{"compound": "zirconium disilicide", "space_group": "No. 63", "system": "Hf replacing Zr", "method": "r2SCAN", "remark": "not checked against measurements", "solution energy (against bulk Hf and bulk Zr) [eV]": 0.30}
{"compound": "interstitial O near the interface of ZrO₂/SiO₂ on Si(001)", "system": "0.2 Å into the amorphous SiO2 from interface 3, the second interface of SiO2 with ZrO2, bonded to 1 O + 2 Zr at charge 0, bonded to 2 Zr at charge -2, Fermi level at the VBM of Si, against O2 molecules", "method": "HSE06", "remark": "one site in one model; the defect moves or rebonds away from this site; not converged with the cell's size; its depth differs with its charge; not checked against measurements", "formation energy (charge -1) [eV]": 0.70, "formation energy (charge -2) [eV]": -0.65}